Calculated properties

At the PBE0-D4//rev-vdW-DF2 level, solid Zn(tBu)2 (Pnma molecular crystal, 4 f.u. per primitive cell) (remark: the same calculation in rev-vdW-DF2 missed its lab check on differences between like compounds) shows a vibrationless sublimation energy Δ_subE at 0 K of 65.6 kJ mol⁻¹, a latent heat of sublimation at 298 K of 61.3 kJ mol⁻¹ and a D4 dispersion correction to the static sublimation energy of 73.8 kJ mol⁻¹.
At the PBE0-D4//rev-vdW-DF2 level, solid C4H16B2N2 (SMILES C[N+]1(C)[BH2-][N+](C)(C)[BH2-]1) (molecular solid crystallizing in P-1, primitive cell containing 1 formula unit) (remark: the same calculation in rev-vdW-DF2 missed its lab check on differences between like compounds) shows a vibrationless sublimation energy Δ_subE at 0 K of 62.6 kJ mol⁻¹, a latent heat of sublimation at 298 K of 57.5 kJ mol⁻¹ and a D4 dispersion correction to the static sublimation energy of 59.2 kJ mol⁻¹.
According to r2SCAN+rVV10//rev-vdW-DF2, the direct conversion of solid MoOF4 into MoOF4 vapor (one-dimensional polymer, space group P21/c, primitive-cell Z = 8) (remark: the same calculation in rev-vdW-DF2 missed its lab check on differences between like compounds) has a vibrationless sublimation energy Δ_subE at 0 K of 82.5 kJ mol⁻¹ and a latent heat of sublimation at 298 K of 77.7 kJ mol⁻¹.
According to r2SCAN+rVV10//rev-vdW-DF2, solid Zr(C5Me5)(BH4)2Cl (molecular crystal in the P21/c structure, primitive cell of 4 formula units) (remark: the same calculation in rev-vdW-DF2 missed its lab check on differences between like compounds) has a vibrationless sublimation energy Δ_subE at 0 K of 109.0 kJ mol⁻¹ and a sublimation enthalpy at 298 K from the static energy with a −2RT correction of 104.0 kJ mol⁻¹.